DFT results

crystal & symmetry & system & functional & remark & result \\
\hline
CaPtSb & Pnma, no. 62 & r2SCAN-relaxed structure, b < a < c & PBEsol + Boltzmann transport with a constant mean free path & not checked against measurements & relative resistivity change in a transverse magnetic field (orbital effect, averaged over three axes, B times mean free path of 100 T nm) 2.0 %; relative resistivity change in a transverse magnetic field (orbital effect, averaged over three axes, B times mean free path of 1000 T nm) 48 %; orbital Δρ∥/ρ0 averaged over three axes at Bℓ = 100 T·nm 0.94 %; orbital Δρ∥/ρ0 averaged over three axes at Bℓ = 1000 T·nm 22 % \\
reaction Pt(MeCp)(CH3)2* → Pt(CH3)2* + (MeCp)* on Pt(111) & - & - & RPBE//rev-vdW-DF2 & - & activation energy from the adsorbed reactant 0.26 eV \\
IrF6* + Al* → IrF5* + AlF* on Ir(111) & - & - & rev-vdW-DF2 & this method missed its lab check; the barrier may be too low, as DFT didn't follow the whole path & activation barrier from reactants adsorbed at infinite separation 0.07 eV \\
gaseous FeI2(CO)4 & - & name: tetracarbonyldiiodoiron & ωB97M-V//ωB97X-D3(BJ) & not checked against measurements & ionisation energy (vertical) 8.73 eV; IP_ad (cation rearranges during geometry optimization) 8.17 eV; EA_adiab 2.38 eV \\
Cl-exchanged Si(111):H (one H per top Si atom) with 7.8 H per nm² converted to Cl & - & removal of one surface atom as SiCl4(g), in-plane supercell area: 1.15 nm2 & r²SCAN+rVV10 & not checked against measurements; an upper bound & ΔE_removal at the most favorable site found, with any ligands drawn from the surface 6.40 eV \\
gaseous MoO2Cl2(NMe3) & - & name: dichlorodioxo(trimethylamine)molybdenum & ωB97X-D3(BJ) & - & net Hirshfeld charge on the Mo atom 0.84 e; Hirshfeld charge on each O atom -0.32 e; Hirshfeld charge on each Cl atom -0.22 e; Hirshfeld charge on the trimethylamine ligand 0.24 e \\
rearranged fluorinated m-ZrO2(-111) with surface F, after 2.3 O/nm² are each replaced by 2 F & - & removal of one surface atom as ZrF4(g), in-plane supercell area: 1.33 nm2 & r²SCAN+rVV10 & not checked against measurements; a rebuilt layer, which a real surface needn't reach; an upper bound & ΔE_removal at the most favorable site found, with any ligands drawn from the surface 2.73 eV \\
monoclinic hafnium oxide & P21/c, no. 14 & B(Hf) center, charge +1, spin 1, about C1 symmetry, nucleus: Hf with 7 O at 2.03 to 2.20 Å, 4.39 Å from the atom with the most spin & DD-PBE0 on HSE06 geometries & a lower, rearranged state exists; the isotropic part lacks core polarization & isotropic hyperfine coupling constant of ¹⁷⁷Hf -11.6 MHz; axial part (A∥ − A_iso)/2 of the ¹⁷⁷Hf hyperfine tensor -0.37 MHz \\
gaseous MnI(CO)4⁺ & - & sextet, cation of: tetracarbonyliodomanganese & ωB97X-D3(BJ) & a ground state's spin is unsure & zero point energy (ZPE) 0.768 eV \\
amorphous form of Ga2O3 & - & Ga atom (with a share of the trapped electrons; neighbours O at 1.87, 1.90 and 1.93 Å; nearest metal Ga at 2.46 Å; 1.66 Å from the defect) at an O vacancy (charge 0; the missing O was bonded to 3 Ga; nearest metals Ga at 1.7 Å, Ga at 1.9 Å, Ga at 3.1 Å, Ga at 3.2 Å and Ga at 3.7 Å) & r²SCAN ΔSCF & not checked against measurements; a learned potential made the glass; includes a lasting rearrangement of the glass & Ga 2p core-level shift (CLS) from the mean Ga binding energy in the pristine film -0.49 eV \\
Al0.67Sc0.33N with 16.7% cation-site La doping in the layered-hexagonal (h-BN-type) phase, layers held planar & - & Al24Sc16La8N48 SQS supercell, one configuration, coherent with wurtzite (0001) at +1% biaxial strain & DFT-PBEsol & not checked against measurements & a-axis length 3.454 angstrom; lattice parameter c 4.704 angstrom \\
SiHF(ads) → SiH(ads) + F(ads) on NiSi(111) with mixed Ni/Si termination & - & - & rev-vdW-DF2 & this method missed its lab check; the surface itself rearranges & activation energy from the adsorbed reactant 0.36 eV \\
gas-phase dissociative ionization e⁻ + SiEtF2 → SiEtF + F⁺ + 2 e⁻ & - & - & CCSD(T)//ωB97X-D3(BJ) & not checked against measurements & Eth (thermochemical, 0 K) 22.51 eV \\
β-ZrF4(100) surface & - & reaction Zr(acac)2* + F* + Hacac(g) → Zr(acac)3* + HF(g) at a top Zr atom (originally bonded to 6 F), in-plane supercell area: 1.54 nm2 & r²SCAN+rVV10 & not checked against measurements; a state may be metastable; crowded by its periodic images & ligand-uptake reaction energy 0.28 eV \\
gas-phase reaction Mg(acac)2 + H2O → Mg(OH)(acac) + Hacac & - & acac: acetylacetonato & PBE0-D3(BJ) & not checked against measurements & ΔrH(298 K) 138.4 kJ mol⁻¹; entropy of reaction, ΔS_rxn (T = 298 K, P = 1 bar) 65 J/(mol K) \\
Ru-site Ti in the Σ5 (310)/[001] symmetric tilt GB of RuAl with the CsCl structure & - & 1.18 solute atoms/nm² & PBEsol + Landauer transport & the same calculation in r2SCAN missed its lab check on pure metals' clean boundaries; may not be converged & additional specific resistance due to the solute 0.010 fΩ m²; area-normalized resistance 2.26 fΩ m²; mean electron reflection probability 74.7 %; Landauer conductance per unit area 0.3313 ×10¹⁵ S/m² \\
gaseous CaCl2 & - & name: calcium dichloride & ωB97M-V//ωB97X-D3(BJ) & not checked against measurements & ionisation energy (vertical) 10.86 eV; adiabatic ionization energy 9.72 eV; VEA 0.70 eV; EA_adiab 0.92 eV; vertical electron detachment energy of the anion 1.16 eV \\
gas-phase dissociative ionization e⁻ + SiPh(OMe)3 → SiPh(OMe)2⁺ + OCH3 + 2 e⁻ & - & - & B2GP-PLYP-D3(BJ)//ωB97X-D3(BJ) & not checked against measurements & Eth (thermochemical, 0 K) 10.84 eV \\
bare amorphous InGaZnO4 & - & intact adsorbed CoCp(CO)2, coverage 0.86 per nm² & r²SCAN on r²SCAN+rVV10 geometries & one small patch, and a learned potential made the glass; a bond of the surface opens & vacuum level (VL) shift due to the adsorbate, referenced to the adsorbate-free surface -0.76 eV \\
isolated neutral Mo–Ba atom pair & - & lowest-energy spin-unrestricted solution found & scalar-relativistic MP2 & less sure, as one determinant describes the pair poorly; unlike r2SCAN's & net number of unpaired electrons at 2.2 Å 2 \\
Mo3Al & Pm-3n & interstitial O & DFT-PBEsol & not checked against measurements & formation energy relative to the most stable O site in the extreme Mo-rich limit, where a native defect has zero formation energy 0.00 eV; formation energy relative to the most stable O site in the extreme Al-rich limit, where a native defect has zero formation energy 0.00 eV; defect formation energy relative to the lowest-energy O site, with chemical potentials halfway between their extremes 0.00 eV \\
N-substituted SiGe (F-43m, 3.7% N occupancy on the Si site, 8.7×10²⁰ cm⁻³) & - & ordered alloy, periodic dopants in charge state q = 0, undoped lattice parameters from r2SCAN, w/o SOC & DFT-r2SCAN & not checked against measurements & root-mean-square matrix element for electron scattering by dopants, multiplied by the cell volume, at wavevector transfer 1.07 Å⁻¹ and 0.12 eV from the band edge 26 eV Å³ \\
the reaction Ru(Me-amd)2* → Ru(Me-amd)* + Me-amd* on Ru(10-11) & - & Me-amd: N,N'-dimethylacetamidinate & harmonic transition-state theory on rev-vdW-DF2 & this method missed its lab check on barriers; a much lower path may exist; DFT didn't follow the whole path & log10 of the forward rate constant in s⁻¹ at 200 °C -2.7; log10 of the forward rate constant in s⁻¹ at 300 °C 0.4; log10 of the forward rate constant in s⁻¹ at 400 °C 2.6; log10 of the reverse rate constant in s⁻¹ at 300 °C, per site at unit coverages -0.6 \\
a-TiO2 (4.1 OH/nm²) & - & reaction [C4H9O3P]H* + MoO2Cl2 → [C4H9O3P]MoO2Cl* + HCl at a full inhibitor layer of butylphosphonic acid (bound by BuPO3H2 + OH* → PC4H10O3* + H2O; 3.4 per nm²), 1.46 nm² supercell, gas pressure 10 Pa & transition-state theory on optB88-vdW//r²SCAN+rVV10 & not checked against measurements; a chelated product may be lower; from a constrained structure, not a true saddle; one patch of a glass that a learned potential made; the products lie above the transition state; the separated products may be too high; with estimated vibrations & base-10 logarithm of the per-site net rate in s⁻¹ at 250 °C, assuming no competing reactions -0.8; base-10 logarithm of the per-site net rate in s⁻¹ at 400 °C, assuming no competing reactions -0.2; base-10 logarithm of the per-site net rate in s⁻¹ at 550 °C, assuming no competing reactions 0.2 \\